With transition-state theory on optB88-vdW//r2SCAN+rVV10, we obtain for Mo(CO)6 adsorbed on clean WC(0001) (W-terminated) (0.88 nm² slab cell, gas phase at 10 Pa) (remark: not checked against measurements) a base-10 logarithm of the equilibrium fractional coverage of the intact adsorbate at 250 °C, without reactions of 0.0.

Calculations on the reaction [C6H6N]* + GaCl3 → Cl* + [C6H6N]GaCl2 at a full inhibitor layer of aniline (bound by aniline + OH* → C6H6N* + H2O; 4.5 per nm²) on amorphous Al2O3 with 7.2 OH per nm² (1.11 nm² cell) with rev-vdW-DF2//r2SCAN+rVV10 (remark: not checked against measurements; one patch of a glass that a learned potential made; the slab has a lower form) yield an energy of the separated products relative to the separated reactants of 0.15 eV.

Calculations on the reaction [CH3O]* + Mo(cht)(CO)3 → [CH3O]Mo(cht)(CO)2* + CO (Mo(cht)(CO)3 = tricarbonyl(cycloheptatriene)molybdenum) at a full inhibitor layer of trimethoxy(propyl)silane (bound by Si(nPr)(OMe)3 → SiC5H13O2* + CH3O*; 1.7 per nm²) on TiN (100), bare (1.78 nm² slab cell, gas phase at 10 Pa) with transition-state theory on rev-vdW-DF2//r2SCAN+rVV10 (remark: not checked against measurements; a spectator ligand has slipped on or left its metal; an unconfirmed saddle; the separated products may be too high; with estimated vibrations) yield a log10 of the site-normalised net rate (s⁻¹) at 150 °C, parallel reactions not considered of -18.4, a log10 of the site-normalised net rate (s⁻¹) at 250 °C, parallel reactions not considered of -15.5 and a log10 of the site-normalised net rate (s⁻¹) at 350 °C, parallel reactions not considered of -13.5.

With transition-state theory on r2SCAN+rVV10, we obtain for the reaction HfCp(NMe2)3 → Hf(C5H5)(NMe2)2* + NMe2* (HfCp(NMe2)3 = (cyclopentadienyl)tris(dimethylamido)hafnium) at a full inhibitor layer of butyl(dimethylamino)dimethylsilane (bound by SiMe2(nBu)(NMe2) → SiC8H20N* + ½ H2; 1.9 per nm²) on bare Ru(0001) (1.57 nm² cell, gas at 10 Pa) (remark: not checked against measurements; a product has no bond to the surface, and might desorb; other bonds change too; the inhibitors move aside, over an unknown barrier; the product can fall back, so it assumes a further step that takes 1 s; with estimated vibrations) a log10 of the site-normalised net rate (s⁻¹) at 150 °C, parallel reactions not considered of -29.2, a log10 of the site-normalised net rate (s⁻¹) at 250 °C, parallel reactions not considered of -26.0 and a log10 of the site-normalised net rate (s⁻¹) at 350 °C, parallel reactions not considered of -25.0.